DFT-r2SCAN predicts that H6Rb3Tl in P2_1/c has a crystallographic density Dx of 3.88 g/cm3 and a cohesive energy Ec of 1.82 eV atom⁻¹.
DFT-PBEsol gives CaSm3C in Pm-3m a f → unoccupied band transition energy within Hubbard-I of 5.1 eV.